Mn4AuGeC2 (space group P-6m2) by r²SCAN => electrons per atom (filled shells, Mn 3d) 5.6, band centre from the Fermi level (filled shells, Mn 3d) -3.07 eV, electrons per atom (filled shells, Au 5d) 9.7, band centre from the Fermi level (filled shells, Au 5d) -4.85 eV, electrons per atom (filled shells, Ge 4s) 1.5, band centre from the Fermi level (filled shells, Ge 4s) -9.45 eV
CaPaUS6 (space group P-31c) by r2SCAN+rVV10 => electrons per atom (filled shells, Pa 6d) 2.7, electrons per atom (filled shells, Pa 5f) 1.6, band centre from the valence band top (filled shells, Pa 5f) -1.44 eV, electrons per atom (filled shells, U 6d) 2.6, electrons per atom (filled shells, U 5f) 2.8, band centre from the valence band top (filled shells, U 5f) -0.90 eV
SbSe (space group P-3m1) by r2SCAN+rVV10 => electrons per atom (filled shells, Sb 5s) 1.9, band centre from the Fermi level (filled shells, Sb 5s) -8.97 eV, electrons per atom (filled shells, Sb 5p) 2.7, electrons per atom (filled shells, Se 4p) 4.4, band centre from the Fermi level (filled shells, Se 4p) -3.43 eV
Sc5TiGa6 (space group C2/m) by r²SCAN => electrons per atom (filled shells, Ga 4p) 2.4, band centre from the Fermi level (filled shells, Ga 4p) -2.69 eV
AuAsSe (space group P1) by r²SCAN => electrons per atom (filled shells, Au 5d) 9.6, band centre from the Fermi level (filled shells, Au 5d) -4.55 eV, electrons per atom (filled shells, As 4s) 1.8, band centre from the Fermi level (filled shells, As 4s) -10.90 eV, electrons per atom (filled shells, As 4p) 3.3, band centre from the Fermi level (filled shells, As 4p) -3.89 eV
RhPbAgF6 (space group P4_2nm) by r²SCAN => electrons per atom (filled shells, Ag 4d) 9.9, band centre from the valence band top (filled shells, Ag 4d) -1.40 eV, electrons per atom (filled shells, Pb 6s) 1.9, band centre from the valence band top (filled shells, Pb 6s) -6.04 eV, electrons per atom (filled shells, Pb 6p) 0.6, band centre from the valence band top (filled shells, Pb 6p) -5.22 eV
Ti4GaSi (space group P4/mcc) by r²SCAN => electrons per atom (filled shells, Ti 3d) 2.9, band centre from the Fermi level (filled shells, Ti 3d) -1.03 eV, electrons per atom (filled shells, Ga 4s) 1.1, band centre from the Fermi level (filled shells, Ga 4s) -6.70 eV, electrons per atom (filled shells, Ga 4p) 2.7, band centre from the Fermi level (filled shells, Ga 4p) -2.50 eV
C15H6BrNO3 (space group P-1) by r2SCAN+rVV10 => electrons per atom (filled shells, N 2p) 3.5, band centre from the valence band top (filled shells, N 2p) -3.05 eV, electrons per atom (filled shells, Br 4p) 5.0, band centre from the valence band top (filled shells, Br 4p) -2.34 eV